Computed values

Within PBEsol, Li2Be2PSb (P4mm) is found to have a formation energy per atom of -0.36 eV/atom.

Within LDA, Al2B3N5 (Imm2) is found to have a formation energy per atom of -1.34 eV/atom.

ordered Na₀.₆Li₀.₄I (Imm2) was studied in MACE-MPA-0 (machine-learned potential), where its formation energy per atom equals -1.34 eV/atom.

LiScNiSi (F-43m) was studied in BLYP, where its formation energy per atom equals -0.60 eV/atom.

Within PET-MAD-S 1.6 (machine-learned potential), Al₂Po₄Sr (I422) is found to have a formation energy per atom of -0.73 eV/atom.

Within HSE06, VNb2CN2 (I4/mmm) is found to have a formation energy per atom of -0.91 eV/atom.

Cs2SICl3Br2 (Fmm2) was studied in r2SCAN+SOC (remark: doubtful: it includes the strain energy of another functional's geometry), where its formation energy per atom equals -1.11 eV/atom.

intermetallic SrNiAu₂ (R3m) was studied in r²SCAN, where its formation energy per atom equals -0.37 eV/atom.

Within r2SCAN+D3(BJ)-ATM, ordered Sr₀.₂₅Ca₀.₇₅Te₀.₅S₀.₅ (Cmmm) is found to have a formation energy per atom of -2.15 eV/atom.

LiSTeY (P3m1) was studied in HSE06, where its formation energy per atom equals -1.79 eV/atom.

Within AM05, W2ZnSe4 (Fd-3m) (remark: doubtful: it includes the strain energy of another functional's geometry) is found to have a formation energy per atom of 0.02 eV/atom.

Within SOGGA11, AsIrTe (P2₁3) is found to have a formation energy per atom of -0.58 eV/atom.

Within LDA, Lu₂NS (P6₃/mmc) is found to have a formation energy per atom of -2.14 eV/atom.

CdAsSe3 (R-3) was studied in mBEEF (remark: doubtful: it includes the strain energy of another functional's geometry), where its formation energy per atom equals -0.24 eV/atom.

Within r²SCAN, ordered In₀.₄Ga₀.₆N (Imm2) is found to have a formation energy per atom of -0.38 eV/atom.

Within SevenNet-0 (machine-learned potential), intermetallic HfPtPd₂ (P4/mmm) is found to have a formation energy per atom of -0.97 eV/atom.

Within r2SCAN+D4, intermetallic AuAg (P4/nmm) (remark: doubtful: it includes the strain energy of another functional's geometry) is found to have a formation energy per atom of -0.04 eV/atom. In the lab, Ag0.5Au0.5 (alloy, Fm-3m) shows a formation enthalpy of -0.95 kcal/mol (solid solution).

the silver tin telluride Ag₂SnTe₃ (Imm2) was studied in LDA (remark: doubtful: it includes the strain energy of another functional's geometry), where its formation energy per atom equals -0.04 eV/atom.

Within vdW-DF2, LuScCu4O8 (I-4) (remark: doubtful: it includes the strain energy of another functional's geometry) is found to have a formation energy per atom of -1.78 eV/atom.

SbBiTeSe2 (Cm) was studied in r2SCAN+D3(BJ), where its formation energy per atom equals -0.28 eV/atom.

the hafnium palladium silicide HfPdSi (P6̄m2) was studied in HSE06, where its formation energy per atom equals -0.93 eV/atom.

Within PBEsol, intermetallic ScMnFe₄ (F4̄3m) is found to have a formation energy per atom of -0.07 eV/atom.

Within PET-OMat-S (machine-learned potential), the strontium lead sulfide SrPb₅S₆ (C2/m) is found to have a formation energy per atom of -0.82 eV/atom.

Within r²SCAN, the magnesium cadmium zinc selenide Mg₃Cd₂ZnSe₆ (P3m1) is found to have a formation energy per atom of -1.12 eV/atom.

Within r²SCAN, intermetallic HfCo₂In (Fm3̄m) is found to have a formation energy per atom of -0.27 eV/atom.

Within LAK, fergusonite LuNbO₄ (remark: doubtful: it includes the strain energy of another functional's geometry) is found to have a formation energy per atom of -3.54 eV/atom.

Within MS-B86bl, ordered Nb₀.₅Ta₀.₅S₁.₅Te₀.₅ (P3m1) (remark: doubtful: it includes the strain energy of another functional's geometry) is found to have a formation energy per atom of -0.77 eV/atom.

Within r2SCAN-L, the platinum iridium silicide PtIrSi (P4/nmm) is found to have a formation energy per atom of -0.44 eV/atom.

the hafnium platinum silicide HfPtSi (Imm2) was studied in rSCAN (remark: doubtful: it includes the strain energy of another functional's geometry), where its formation energy per atom equals -1.11 eV/atom.

L10 IrV (P4/mmm) was studied in r2SCAN-L, where its formation energy per atom equals -0.51 eV/atom.

intermetallic PtAgCu₂ (P4mm) was studied in r²SCAN, where its formation energy per atom equals -0.03 eV/atom.

Within PET-MAD-S 1.6 (machine-learned potential), the cesium zinc fluoride Cs₂ZnF₄ (I4/mmm) is found to have a formation energy per atom of -2.86 eV/atom.